Computed values

Q: What does PBEsol give for MoRuGe (#187)?
A: The bulk modulus B<sub>0</sub> is 256 GPa.

Q: What does WC give for a Pt-for-Rh substitution in MgRh<sub>2</sub> (#227) (substituted fraction x = 1/16)?
A: The electronic density of states near the Fermi level (within about 0.4 eV) is 1.003 states/eV per atom.